compound  space group  system  method  result
rhombohedral potassium niobium oxide  -  (0001) in-plane biaxial strain of +2%  LAK  ΔE vs. the undeformed cell 8.001 meV/atom; average of the two in-plane principal stresses (tension taken as positive) 4.923 GPa
Ba2AlTaO6  P4/mmm  -  MACE-MPA-0 (machine-learned potential)  frequency of the lowest Γ-point optical mode (negative values denote imaginary frequencies) 56.92 cm⁻¹